| Compound | Symmetry | System | Theory | Remark | Surface energy γ [J/m²] |
|---|---|---|---|---|---|
| Nd<sub>2</sub>ZrC<sub>2</sub>Se(10-12) surface | P6<sub>3</sub>/mmc | another cut | r2SCAN meta-GGA | - | 1.1 |
| ZrNbGe(102) surface | Pnma | - | r2SCAN meta-GGA | - | 2.3 |
| CsCl-type LaIn | Pm-3m | (210) surface | r²SCAN+rVV10 | - | 1.2 |
| rock-salt YO(311) surface | - | - | DFT (PBE) | perhaps lowered by a distortion | 0.9 |
| LuOs2As2 | I4/mmm | (001) surface | r²SCAN+rVV10 | - | 1.0 |
| La<sub>3</sub>Pb(110) surface | Pm-3m | - | DFT (PBE) | - | 0.8 |
| YPS<sub>4</sub>(01-1) surface | P-1 | - | r²SCAN+rVV10 | - | 0.3 |
| Li<sub>2</sub>PtO<sub>3</sub>(10-1) surface | C2/m | - | r2SCAN meta-GGA | - | 1.4 |